DFT results

## ZrSc2As2S2 [#47], (010) in-plane biaxial strain of +1.5%
DFT-PBEsol results
longest As–X distance (X = first-shell neighbor): 2.690 Å
relative change in the (010) interplanar spacing: -0.379 %